DFT results

| compound | case | functional | remark | retarding force on the leaving fragment at 14.8 fs [eV/Å] | retarding force on the leaving fragment at 31.3 fs [eV/Å] | retarding force on the leaving fragment at 50.8 fs [eV/Å] | retarding force on the leaving fragment at 74.8 fs [eV/Å] | retarding force on the leaving fragment at 110.8 fs [eV/Å] | retarding force on the leaving fragment at 175.3 fs [eV/Å] |
|---|---|---|---|---|---|---|---|---|---|
| amorphous HfO₂ with 6.7 OH per nm², then with OH replaced by F at 3.3 per nm² | recoil ejection of HfF2 from the surface, single trajectory, E_recoil = 13.9 eV, HfF₂ with its bridging ligands kicked collectively along the outward normal, 4 Hf–O + 1 F–Hf bonds to the surface, Hf depth 1.91 Å below the top atom, cell area 1.19 nm², 0 K, leaving fragment = kicked atoms + ligands still attached − any lost | r2SCAN molecular dynamics | may be off, as the trajectory didn't conserve energy well; a learned potential made the glass | 5.50 | 6.32 | 5.72 | 5.22 | 3.64 | 0.23 |